{"formula": "Y₃Pd₂Ga₄", "sg": "C2/m", "xc": "r2SCAN", "ρλ figure of merit along the worst transport axis [×10⁻¹⁶ Ω m²]": 27.1}
{"formula": "La₆Zn₅Bi", "sg": "Cmmm", "xc": "r2SCAN", "ρλ figure of merit along the worst transport axis [×10⁻¹⁶ Ω m²]": 36.4}
{"formula": "ScPt₂Ga₂", "sg": "P2₁/m", "xc": "r2SCAN", "ρλ figure of merit along the worst transport axis [×10⁻¹⁶ Ω m²]": 46.3}
{"formula": "Ba₅SrAu₅", "sg": "C2/m", "xc": "r2SCAN", "ρλ figure of merit along the worst transport axis [×10⁻¹⁶ Ω m²]": 58.2}